DFT results

LaHg3 (#194) by PBE -> density ρ 11.56 g cm⁻³, decomposition energy ΔEd (compound minus competing phases) -71 meV/atom, cohesive energy (E_coh) 1.64 eV atom⁻¹, total density of states (TDOS) at EF 0.70 per eV per atom [measured: density 12.3 g/cm³ (Ni3Sn type, hexagonal, X-ray density, calculated from measured cell)]
AgInSe2 (#166) by r2SCAN+rVV10 -> magnetic moment per atom 0.00 μB per atom
LuSBr (#59), gap: HSE06, wavelength: 589, thickness: 500 by r2SCAN+D4 with independent particles and HSE06's gap, where absorption reaches 1 per μm -> E(α = 1 μm⁻¹) 4.49 eV
Rb3SbSe2F4 (#5) by G0W0@HSE06 -> smallest direct quasiparticle gap from G0W0 on top of HSE06 4.28 eV, difference between the lowest direct and fundamental band gaps (E_dir − Eg) from G₀W₀ on top of HSE06 0.00 eV
Cr2AsO6 (#136) by PBE -> incompressibility 218 GPa
BaPbBr4 (#2) by r2SCAN+rVV10 -> magnetic moment per atom 0.00 μB per atom
CsTlSnTe3 (Cmcm) by r2SCAN+rVV10 -> cell volume per atom 40.5 Å^3/atom
Tl3MnBr5 (#15) by r2SCAN+U+rVV10 -> formation energy per atom -1.03 eV atom⁻¹